Calculated properties

Crystal	System	Method	Remark	Result
In-doped wurtzite AlN with In on 8.33% of cation sites	(0001) film, in-plane biaxial strain 0%, a single quasi-random Al44In4N48 configuration, best (lowest) unconstrained path found for reversing P in 48 f.u.	r2SCAN+rVV10	not checked against measurements	switching barrier E_b 93.5 meV per formula unit
B-doped wurtzite GaN with B on 8.33% of cation sites	zero stress, single Ga44B4N48 SQS, homogeneous polarization switching via the nonpolar h-BN-like phase	r2SCAN+rVV10	not checked against measurements	switching barrier E_b 437.5 meV per formula unit; energy of the switched state relative to the initial state, with the dopant sites unchanged -0.1 meV per formula unit
Gd-doped wurtzite AlN with Gd on 41.7% of cation sites	cell relaxed to zero stress, single Al28Gd20N48 SQS, lowest-energy polarization inversion path found with no imposed uniformity, 48 f.u.	DFT-r2SCAN	not checked against measurements	switching barrier E_b 28.3 meV per formula unit
Pca21-phase ZrO2 in which Ge fills adjacent cation planes normal to b in turn, on 6.25% of the cation sites	unstressed, Zr30Ge2O64 simulation cell, polarization switching of 32 f.u. along the lowest unconstrained path identified	DFT (LDA)	not checked against measurements; the path passes a structure below both polar states	switching barrier E_b 1.0 meV per formula unit
polar Pca2₁ ZrO2 containing Mg on 3.12% of cation sites together with compensating O-site vacancies on 1.56% of O sites	ε = -2% (biaxial), (111) film, Zr31MgO63 SQS supercell, uniform P reversal, spacer and polar layers trading places	DFT-r2SCAN	not checked against measurements	switching barrier E_b 35.2 meV per formula unit; energy of the switched state relative to the initial state, with the dopant sites unchanged 26.3 meV per formula unit; P_s along c (ΔP/2) 50.3 μC/cm²
polar Pca2₁ Hf0.5Zr0.5O2 containing B on 12.5% of cation sites together with compensating O-site vacancies on 3.12% of O sites	cell relaxed to zero stress, single Hf14Zr14B4O62 SQS, lowest-energy polarization inversion path found with no imposed uniformity, 32 f.u.	HSE06 on r2SCAN+rVV10 geometries	not checked against measurements	switching barrier E_b 63.4 meV per formula unit
wurtzite GaN doped with Zr (12.5% of cation sites), charge-compensated by cation vacancies (4.17% of cation sites)	cell relaxed to zero stress, single Ga40Zr6N48 SQS, lowest-energy polarization inversion path found with no imposed uniformity, 48 f.u.	DFT-PBEsol	not checked against measurements	switching barrier E_b 82.0 meV per formula unit
polar Pca2₁ ZrO2 containing Sc on 6.25% of cation sites together with compensating O-site vacancies on 1.56% of O sites	(001) film, +1% biaxial strain, Zr30Sc2O63 SQS cell, homogeneous polarization switching via the tetragonal phase	DFT (LDA)	not checked against measurements	switching barrier E_b 31.4 meV per formula unit; energy of the switched state relative to the initial state, with the dopant sites unchanged 4.0 meV per formula unit; P_s along c (ΔP/2) 49.5 μC/cm²
polar Pca2₁ ZrO2 containing Ba on 9.38% of cation sites together with compensating O-site vacancies on 4.69% of O sites	cell relaxed to zero stress, single Zr29Ba3O61 SQS, lowest-energy polarization inversion path found with no imposed uniformity, 32 f.u.	DFT (LDA)	not checked against measurements; the polar phase is strongly distorted; the saddle is unconfirmed	switching barrier E_b 27.5 meV per formula unit
polar orthorhombic (Pca21) Hf0.5Zr0.5O2 with La on 6.25% of the cation sites and compensating vacancies on 1.56% of the O sites	(001) film at -3% biaxial strain, one quasi-random Hf15Zr15La2O63 cell, uniform polarization reversal with oxygen crossing the cation planes, through Pbcm	DFT-r2SCAN	not checked against measurements	switching barrier E_b 114.3 meV per formula unit; energy of the switched state relative to the initial state, with the dopant sites unchanged 5.8 meV per formula unit; P_s along c (ΔP/2) 63.4 μC/cm²
polar Pca2₁ phase of Hf0.5Zr0.5O2 with 9.38 cat.% Ge	zero stress, single Zr15Hf14Ge3O64 SQS, homogeneous polarization switching via the tetragonal phase	DFT-r2SCAN	not checked against measurements	switching barrier E_b 21.0 meV per formula unit; energy of the switched state relative to the initial state, with the dopant sites unchanged 17.7 meV per formula unit; P_s along c (ΔP/2) 36.8 μC/cm²
Nb,N-codoped polar orthorhombic HfO2 (Pca2₁) with Nb on 3.12% of cation sites and N on 1.56% of anion sites	cell relaxed to zero stress, single Hf31NbO63N SQS, all units switched together through Pbcm, oxygen penetrating the cation planes	DFT-PBEsol	not checked against measurements	switching barrier E_b 160.6 meV per formula unit; energy of the switched state relative to the initial state, with the dopant sites unchanged 3.3 meV per formula unit; P_s along c (ΔP/2) 67.4 μC/cm²
wurtzite GaN with 25% Mg and 25% Si on the cation sublattice	cell relaxed to zero stress, single Ga24Mg12Si12N48 SQS, lowest-energy polarization inversion path found with no imposed uniformity, 48 f.u.	r2SCAN+rVV10	not checked against measurements	switching barrier E_b 109.6 meV per formula unit
polar Pca2₁ ZrO2 containing Al on 6.25% of cation sites together with compensating O-site vacancies on 1.56% of O sites	+1% biaxially strained (111) film, disorder represented by a single Zr30Al2O63 SQS, concerted polarization flip via Pbcm as the oxygens pass between cations from one side of their plane to the other	HSE06 on r2SCAN+rVV10 geometries	not checked against measurements	switching barrier E_b 172.1 meV per formula unit
wurtzite Al0.75Sc0.25N with 6.25% Mg on the cation sublattice compensated by V_N on 2.08% of N sites	cell relaxed to zero stress, single Al33Sc12Mg3N47 SQS, lowest-energy polarization inversion path found with no imposed uniformity, 48 f.u.	DFT-PBEsol	not checked against measurements	switching barrier E_b 60.1 meV per formula unit
polar orthorhombic (Pca21) Hf0.5Zr0.5O2 with Sc on 6.25% of the cation sites and compensating vacancies on 1.56% of the O sites	stress-free, one quasi-random Hf15Zr15Sc2O63 cell, uniform polarization reversal with oxygen crossing the cation planes, through Pbcm	HSE06 on r2SCAN+rVV10 geometries	not checked against measurements	switching barrier E_b 177.7 meV per formula unit